First-principles data

When Pd on Si's site in zinc-blende SiGe in F-43m (an ordered alloy, charge -1, spin 1/2, about C1 symmetry, nucleus: Pd with 4 Ge at 2.39 to 2.42 Å, part of the defect and with the most spin) is calculated with DD-PBE0 on HSE06 geometries (remark: transition-metal guests' couplings missed their lab check; not the lowest state that a search found; the ground state is unsure; sensitive to the k-mesh; the orbital term is left out, and may be large), the ¹⁰⁵Pd isotropic hyperfine coupling constant A_iso is 7.18 MHz and the dipolar ¹⁰⁵Pd hyperfine coupling constant T (A∥ = A_iso + 2T) is -18.5 MHz.